Q: What does r²SCAN give for ZrPtGe (F-43m)?
A: The E_f is -1.1 eV/atom.

Task: estimate the r²SCAN result for ordered Hf₀.₅Zr₀.₅O₂ (R3̄m).
Answer: E_f -3.8 eV/atom

Task: estimate the PET-MAD-S 1.6 (machine-learned potential) result for Ga5N2Sb2As (C2).
Answer: E_f -0.1 eV/atom

Task: estimate the GGA-PBEsol result for N₆Nb₄TaZr (C2/m).
Answer: E_f -1.3 eV/atom

Q: What does optB86b-vdW give for PdSe (P6₃/mmc) (remark: doubtful: it includes the strain energy of another functional's geometry)?
A: The E_f is -0.3 eV/atom.

Q: What does PET-MAD-S 1.6 (machine-learned potential) give for Cd4ZnTe5 (R3m)?
A: The E_f is -0.6 eV/atom.

Task: estimate the PET-OMat-S (machine-learned potential) result for AlFePtRh (Pmmm).
Answer: E_f -0.6 eV/atom

Q: What does GGA-PBE give for CoPdPt₂Si₄ (Pm)?
A: The E_f is -0.6 eV/atom.

Task: estimate the optB88-vdW result for a sheet of GeSc₂Te₄.
Answer: E_f -0.9 eV/atom

Task: estimate the PET-OMAD-S (machine-learned potential) result for HfNb (Pm3̄m).
Answer: E_f 0.1 eV/atom

Q: What does GGA-PBEsol give for Al₂BaO₆Zr (Imm2) (remark: doubtful: it includes the strain energy of another functional's geometry)?
A: The E_f is -3.0 eV/atom.

Task: estimate the GGA-PBEsol result for Ge₂Ni₃PtSi₂ (Pm).
Answer: E_f -0.5 eV/atom

Q: What does r²SCAN+rVV10 give for PtSe₄Ti (C2/m)?
A: The E_f is -0.8 eV/atom.

Task: estimate the MACE-MPA-0 (machine-learned potential) result for Al₂BaHfO₆ (P4/mmm).
Answer: E_f -3.0 eV/atom

Task: estimate the optB88-vdW result for MoSTe (R3m).
Answer: E_f -0.6 eV/atom

Q: What does vdW-DF-cx give for Cd₆SSe₅ (P3m1)?
A: The E_f is -0.6 eV/atom.

Q: What does PET-MAD-S 1.6 (machine-learned potential) give for HfWC2 (P4/mmm)?
A: The E_f is -0.5 eV/atom.

Task: estimate the GGA-PBE result for Co₆Ga₅Sc₃ (Pmmn).
Answer: E_f -0.4 eV/atom

Q: What does GGA-PBE give for C₅GeSi₆ (P3m1) (remark: doubtful: it includes the strain energy of another functional's geometry)?
A: The E_f is 0.0 eV/atom.

Q: What does PET-MAD-S 1.6 (machine-learned potential) give for ordered Cd₀.₇₅Zn₀.₂₅Te (Pm)?
A: The E_f is -0.6 eV/atom.

Q: What does r²SCAN+D3(BJ) give for CdO₂Sn (P2₁/m)?
A: The E_f is -1.3 eV/atom.

Q: What does LAK give for C₆Yb (P6₃/mmc) (remark: doubtful: it includes the strain energy of another functional's geometry)?
A: The E_f is -0.2 eV/atom.

Task: estimate the DFT-LDA result for Cd₂F₆Zn (Immm).
Answer: E_f -2.5 eV/atom

Q: What does PET-OMat-S (machine-learned potential) give for ordered Sn₀.₁₂₅Ge₀.₈₇₅ (Cm)?
A: The E_f is 0.0 eV/atom.